Compound; Symmetry; Case; Method; Remark; Result
W; Im-3m; randomly placed Ar atoms on W sites, 6.0 per 100 lattice sites; GGA-PBEsol; -; electronic density of states at the Fermi energy, N(EF) 0.49 states/(eV atom)
amorphous-phase InGaZnO4; -; "Ga atom (bonded to 4 O; 3.67 Å from the defect) at an O vacancy with one H 2.2 Å away (charge -1; as H on metal; the missing O was bonded to 1 In, 1 Ga and 1 Zn; the metals nearest to the vacant site are In at 1.6 Å, Ga at 1.7 Å, Zn at 2.5 Å, Zn at 2.7 Å and Ga at 3.7 Å)"; r²SCAN; "such values missed their lab check; a learned potential made the glass; metals trap two of the electrons, and in HSE06 such forms are almost never as stable as charge +1"; "⁷¹Ga quadrupole coupling constant (C_Q) -13.2 MHz; electric field gradient asymmetry parameter 0.68"
gaseous BMe(OiPr); -; name: isopropoxo(methyl)boron; binary-encounter-Bethe (BEB) theory on G0W0 levels//ωB97X-D3(BJ); not checked against measurements; electron energy E_max at peak ionization cross section 75 eV
transition state of the gas-phase ligand exchange Sc(acac)3 + BH3 → ScH(acac)2 + BH2OC(CH3)(CHC(CH3)(O)); -; "singlet path, step 2 of 2; acac: acetylacetonate"; ωB97X-D3(BJ); -; "B–O separation for the bond created by the reaction 1.50 Å; B-O MBO (bond formed on reaction) 1.06"
α-aluminium oxide; R-3c; Ta_Al, charge +1, spin 1/2, about C1 symmetry, nucleus: Al with 6 O at 1.84 to 1.98 Å, 3.29 Å from the atom with the most spin; DD-PBE0 on HSE06 geometries; -; "²⁷Al quadrupolar coupling constant 2.42 MHz; Voronoi spin population of the atom 0.005 electrons"
the second intermediate in the aqueous cleavage of the Si-O bond of Si(NH2)2(OH)-OSiH3 (a cluster model of silicon oxynitride) by HF2⁻ with NH4⁺; -; "3 further explicit waters, etchant at 1 mol/L, its parts already together, associative path; at this point: adduct"; B3LYP-D4/C-PCM; -; "Si–O(leaving group) distance 1.633 Å; interatomic distance between Si and F in the new bond 1.646 Å; ∠(new bond, bond to LG) 116 degrees"
carbon (C); Fd-3m; nearest-neighbor Be_C–O_C pair, net spin 1 μB at charge +1 and 0 μB at charge 0; DD-r2SCAN; such values missed their lab check; "Eem for electron capture at q = +1 (vertical, if radiative) 4.70 eV; vertical photoionisation energy for electron release from charge state 0 5.36 eV; Eem for hole capture at q = 0 (vertical, if radiative) 0.23 eV; Franck-Condon photoionization energy for hole release from charge +1 0.89 eV"
reaction Rh(C2H4)2(Cp)* → Rh(C2H4)(Cp)* + C2H4* on Rh(111) precovered with 12.7 H per nm²; -; 1.57 nm² cell; RPBE//rev-vdW-DF2; "any barrier to entering the layer is left out; only an estimate, as no saddle converged"; transition-state energy relative to the gas-phase reactant 1.57 eV
niobium trialuminide (NbAl3); I4/mmm; vacancy-mediated Sc diffusion, on Al's site, paired with a vacancy of Al; PBEsol on r2SCAN geometries; not checked against measurements; Eb(solute–vacancy), with Eb > 0 for attraction 0.01 eV
lone strontium atom on a free-standing one-layer 1H-MoS2 membrane with a small pore of two neighbouring missing S columns; -; -; HSE06+rVV10 on r2SCAN+rVV10 geometries; "not checked against measurements; assumes that the spin changes freely"; energy barrier for passing through the monolayer from the landing site 4.22 eV
In-Zn-O in the amorphous phase (In:Zn at. ratio 1:2); -; O atom (neighbours Zn at 1.97 Å (which has 4 O), In at 2.06 Å (4 O), Zn at 2.13 Å (4 O), In at 2.28 Å (6 O)), defect-free, quenched sample 5, 1 eV broadening, energy scale calibrated to ZnO's measured peak; LAK with a full core hole on r2SCAN geometries; "not checked against measurements; a learned potential made the glass"; "cross section at the 1st of 3 maxima in the O K-edge NEXAFS spectrum 0.90 Mb; maximum cross-section σ_max of O K-edge absorption peak 2 of 3 0.78 Mb; maximum cross-section of the 3rd of 3 peaks in the O K-edge absorption spectrum 0.52 Mb"
Ga-Zn-O in the amorphous phase (Ga:Zn at. ratio 1:1); -; "Ga atom (bonded to 4 O; 3.19 Å from the defect) at interstitial H (charge -1; as H on metal; nearest metals Ga at 1.6 Å, Zn at 1.7 Å, Zn at 2.7 Å, Ga at 2.7 Å and Ga at 3.2 Å)"; LAK on r2SCAN geometries; "such values missed their lab check; a learned potential made the glass; usually not the lowest form at this charge; includes a lasting rearrangement of the glass"; ⁷¹Ga quadrupole coupling constant (C_Q) 14.0 MHz
amorphous-phase Ga2O3; -; "Ga atom (bonded to 4 O; 2.43 Å from the defect) at an O vacancy holding two H (charge +2; as one H on metal and a hydroxyl; the missing O was bonded to 3 Ga; nearest metals Ga at 1.8 Å, Ga at 1.9 Å, Ga at 2.3 Å, Ga at 3.0 Å and Ga at 3.7 Å)"; r²SCAN; "such values missed their lab check; a learned potential made the glass"; "⁷¹Ga quadrupole coupling constant (C_Q) -19.8 MHz; electric field gradient asymmetry parameter 0.75"
F solute at the (10-13)[1-210] symmetrical tilt grain boundary in hcp Ru; -; one solute atom per 0.67 nm²; GGA-PBEsol; only its sign in r2SCAN was checked against measurements; ΔW_sep per solute atom (Rice-Wang), as-cleaved solute site, negative for embrittlement -3.22 eV
clean m-HfO2(001); -; "surface O atom (bonded to 2 Hf; level with the adsorbate-free surface's top heavy atom) beside intact adsorbed iPrOH, coverage 0.95 per nm²"; r2SCAN ΔSCF on r2SCAN+rVV10 geometries; "its lab check passed, but had no case like this; the surface is metastable, as it has a lower form; at best metastable, as a reacted form is lower; a bond of the surface opens"; "O 1s core-level binding energy (CLBE, from the surface's pre-adsorption vacuum level, aligned to one measured peak) 534.98 eV; XPS chemical shift of O 1s from the substrate component -1.07 eV; O 1s XPS shift due to initial-state effects, measured from the substrate's own peak -1.09 eV; final-state contribution to the O 1s core-level shift relative to the substrate peak 0.02 eV"
hafnium zirconate (HfZrO4); Pc; Ag_Hf, polar orthorhombic phase, Hf and Zr in alternate (001) planes, charge +1, spin 1, about C1 symmetry, nucleus: O with 2 Hf at 2.13 to 2.30 Å, 2 Zr at 2.15 to 2.30 Å and 1 O at 2.35 Å, 2.35 Å from the atom with the most spin; HSE; a lower, rearranged state exists; "¹⁷O hyperfine coupling (Axx + Ayy + Azz)/3 -14.2 MHz; ¹⁷O dipolar hyperfine coupling T (A∥ = a_iso + 2T) -11.1 MHz; nuclear quadrupole coupling constant of ¹⁷O 1.96 MHz; asymmetry parameter η 0.84; Voronoi spin population of the atom 0.128 electrons; local s-channel spin population (PAW-sphere projection) 0.004 electrons"
reaction Pt(acac)2(g) + 2 Al(CH3)3(g) → Pt(s) + 2 Al(acac)(CH3)2(g) + 1/2 C2H4(g) + CH4(g); -; acac: acetylacetonate; ωB97M-V with measured sublimation enthalpies; this method missed its lab check; enthalpy change of the reaction at 298 K -6.38 eV
niobium diboride (NbB2); P6/mmm; vanadium interstitial; RPBE on r2SCAN geometries; "not checked against measurements; it pushes an atom of B off its site"; E_sol(V) vs. bulk V 7.77 eV
cubic yttrium(III) oxide; Ia-3; Hf_Y, on the Y site with 6 O neighbours at a mean 2.28 Å, net spin 0 μB at charge +1 and 1 μB at charge 0, in a metastable form at charge +1; r²SCAN; "the host also self-traps holes; such values missed their lab check"; spectral width of the emission at T = 0 K (h⁺ capture, initial q = 0) 0.55 eV
amorphous In-Ga-Zn-O (In:Ga:Zn = 1:4:1); -; Ga atom (bonded to 4 O at 1.83 to 1.87 Å), defect-free, quenched sample 4; HSE06 on r2SCAN geometries; "such values missed their lab check; a learned potential made the glass"; ⁷¹Ga quadrupole coupling constant (C_Q) -10.6 MHz
Zn4SeS3; P-43m; Ga on Zn's site, an ordered alloy; DD-RSH-CAM; -; "Ga–S nearest-neighbour bond length for charge +1 2.29 Å; off-centre displacement of the Ga atom at charge +1 0.03 Å; Ga–S nearest-neighbour bond length for charge -1 2.48 Å; off-centre displacement of the Ga atom at charge -1 1.14 Å"
the third transition state in the aqueous cleavage of the Si-N bond of Si(NH2)2(OH)-NHSiH3 (a cluster model of silicon nitride) by HF2⁻; -; "1 further explicit water, etchant at 1 mol/L, associative path; at this point: H transfer"; ωB97M-V/SMD//B3LYP-D4; -; "Wiberg bond index of the Si–N bond to the leaving group 0.54; IAO net charge q(Si) of the central atom 1.77 e; IAO atomic charge on the departing N atom -1.05 e"
amorphous In-Ga oxide (In:Ga = 2:1); -; Ga atom (bonded to 4 O at 1.85 to 1.91 Å), defect-free, quenched sample 5; HSE06 on r2SCAN geometries; "such values missed their lab check; a learned potential made the glass"; ⁷¹Ga quadrupole coupling constant (C_Q) -17.2 MHz
hafnium orthosilicate (HfSiO4); I4_1/amd; nearest-neighbor Si_Hf–Va_Hf pair, charge 0, spin 1, about C1 symmetry, nucleus: Hf with 8 O at 1.99 to 2.37 Å, 2.37 Å from the atom with the most spin; DD-PBE0 on HSE06 geometries; the isotropic part lacks core polarization; "¹⁷⁷Hf Fermi contact hyperfine interaction -5.79 MHz; ¹⁷⁷Hf dipolar HFC A_dip (A∥ = A_iso + 2A_dip) -0.25 MHz"
alpha-gallium(III) nitride; -; nearest-neighbor Al_Ga–Li_Ga pair, net spin 3 μB at charge +1 and 2 μB at charge 0; r²SCAN; "the same atoms are lower as another defect; the spin is unsure; one charge would lose its carrier to a band; from an extrapolated curve; such values missed their lab check"; "reorganisation energy λ for q = +1, starting at the q = 0 equilibrium geometry 0.24 eV; Huang–Rhys factor on the q = +1 potential energy surface, starting from the q = 0 structure 5.2"
amorphous In2O3; -; "O atom (bonded to 3 In; 3.37 Å from the defect) at interstitial H (charge -1; as a hydroxyl; nearest metals In at 2.6 Å, In at 2.7 Å, In at 2.7 Å, In at 2.7 Å and In at 2.9 Å)"; r²SCAN; "such values missed their lab check; a learned potential made the glass; it may ionize in a larger cell; metals trap two of the electrons, and in HSE06 such forms are almost never as stable as charge +1"; "¹⁷O quadrupolar coupling constant C_Q 5.49 MHz; electric field gradient asymmetry parameter 0.33"
amorphous In-Ga-Zn oxide (In:Ga:Zn = 1:3:2); -; "O atom (bonded to 1 Ga and 2 Zn; 3.16 Å from the defect) at an O vacancy holding one H (charge -1; as H on metal; the missing O was bonded to 2 Ga and 1 Zn; nearest metals Ga at 1.6 Å, Zn at 1.7 Å, Ga at 1.9 Å, Ga at 2.9 Å and Zn at 3.4 Å)"; r²SCAN; "not checked against measurements; a learned potential made the glass; it may ionize in a larger cell; metals trap two of the electrons, and in HSE06 such forms are almost never as stable as charge +1; without the cell's charged background, about 0.2 eV higher per unit of positive charge; with the core hole its sign may differ"; "initial-state O 1s core-level binding energy shift relative to the O average in the defect-free film -0.41 eV; initial-state O 1s core-level binding energy shift relative to the same atom in the defect-free structure -0.13 eV"
MgBr2 stacked parallel on SnSe2 at the halfway registry between AbC AbC and AbC BcA; -; sites lettered from the bottom, anions in capitals, strained to a common lattice; r2SCAN+rVV10; not checked against measurements; "total energy relative to the AbC AbC-stacked bilayer 13.19 meV per unit cell; vdW gap d_vdW (atomic plane to atomic plane) 3.398 Å; electrostatic potential difference (vacuum above minus vacuum below) 99.2 mV"
amorphous Ga-Zn oxide (Ga:Zn = 2:1); -; "Zn atom (neighbours O at 1.96, 1.98, 2.01 and 2.05 Å; nearest metal Ga at 2.71 Å; 6.53 Å from the defect) at an O vacancy holding one H (charge 0; as H on metal; the missing O was bonded to 2 Ga and 1 Zn; nearest metals Ga at 1.6 Å, Zn at 1.8 Å, Ga at 3.0 Å, Zn at 3.3 Å and Ga at 3.4 Å)"; LAK on r2SCAN geometries; "not checked against measurements; a learned potential made the glass; the isotropic part lacks core polarization; this form is never the stable one in HSE06"; "Fermi contact term a_iso for ⁶⁷Zn 3.5 MHz; ⁶⁷Zn hyperfine principal value (smallest in magnitude) 3.0 MHz; principal value of A(⁶⁷Zn) with the second-largest magnitude 3.7 MHz; ⁶⁷Zn hyperfine coupling Azz (largest-magnitude principal value) 3.9 MHz"
tetragonal barium titanium oxide; -; Pt_i; r²SCAN; the perfect host is probably unstable at 0 K; "Q_Bader(Pt), q = +4 1.16 e; Q_Bader(Pt), q = +3 1.00 e; Q_Bader(Pt), q = +2 0.76 e"
rutile germanium oxide; P4_2/mnm; Rh_Ge, with the pure elements as reservoirs; rev-vdW-DF2 with HSE06 band edges; not checked against measurements; "defect formation energy E^f for a mid-gap Fermi level 3.12 eV; ground-state defect charge for EF − EV = Eg/2 0.00 e"
wurtzite beryllia; -; Bi_Be; r2SCAN with HSE06 band edges; -; highest stable charge state 3 e